Crystal	Case	Method	Remark	Result
gaseous Ge2	name: digermanium	ωB97M-V//ωB97X-D3(BJ)	-	Ge 4p component of the MO hosting the attached electron after geometry relaxation of the anion 99 %; r.m.s. radius of the attached electron's orbital in the geometry-optimised anion 2.1 Å
gaseous GeMe(OMe)3	name: trimethoxy(methyl)germane	ωB97M-V//ωB97X-D3(BJ)	the ion is at best metastable	Ge 4p component of the MO hosting the attached electron after geometry relaxation of the anion 34 %; O 2p component of the MO hosting the attached electron after geometry relaxation of the anion 28 %; Ge 4s component of the MO hosting the attached electron after geometry relaxation of the anion 21 %; C 2p component of the MO hosting the attached electron after geometry relaxation of the anion 6 %; H 1s component of the MO hosting the attached electron after geometry relaxation of the anion 4 %; r.m.s. radius of the attached electron's orbital in the geometry-optimised anion 1.9 Å
gaseous GeH(OMe)2	name: hydridodimethoxogermanium	ωB97M-V//ωB97X-D3(BJ)	-	Ge 4p component of the MO hosting the attached electron after geometry relaxation of the anion 47 %; Ge 4s component of the MO hosting the attached electron after geometry relaxation of the anion 20 %; O 2p component of the MO hosting the attached electron after geometry relaxation of the anion 15 %; H 1s component of the MO hosting the attached electron after geometry relaxation of the anion 13 %; r.m.s. radius of the attached electron's orbital in the geometry-optimised anion 1.8 Å
gaseous GeMeI	name: iodo(methyl)germanium	ωB97M-V//ωB97X-D3(BJ)	-	Ge 4p component of the MO hosting the attached electron after geometry relaxation of the anion 89 %; I 5p component of the MO hosting the attached electron after geometry relaxation of the anion 6 %; r.m.s. radius of the attached electron's orbital in the geometry-optimised anion 2.0 Å
gaseous GeCl(NH2)2	name: diamidochlorogermanium	ωB97M-V//ωB97X-D3(BJ)	-	Ge 4p component of the MO hosting the attached electron after geometry relaxation of the anion 36 %; Ge 4s component of the MO hosting the attached electron after geometry relaxation of the anion 27 %; Cl 3p component of the MO hosting the attached electron after geometry relaxation of the anion 15 %; N 2p component of the MO hosting the attached electron after geometry relaxation of the anion 13 %; H 1s component of the MO hosting the attached electron after geometry relaxation of the anion 5 %; r.m.s. radius of the attached electron's orbital in the geometry-optimised anion 1.9 Å